Calculated properties

Crystal, Symmetry, Method, Remark, Proportion of states on the magnetic ions at that gap's poorer edge [%]
hexagonal dysprosium nickel gallium selenide (Dy3NiGaSe7), P63, r2SCAN+DMFT at 600 K, 4f levels left out, 19
rhombohedral yttrium molybdenum oxide (Y3MoO6), R-3, r2SCAN+DMFT at 600 K, -, 79
SmNiO3, Pnma, r2SCAN+DMFT at 600 K, 4f levels left out, 0.00